Calculated properties

monoclinic RbTlBi2O4 (rubidium thallium bismuth oxide) (No. 5), -1% [100] uniaxial strain; PBE+D3(BJ) (remark: doubtful: the k-points may have missed a band edge, or a crossing of bands); average electron effective mass: 0.61 m_e
AuBS2 (I-42d); rSCAN; average electron effective mass: 0.22 m_e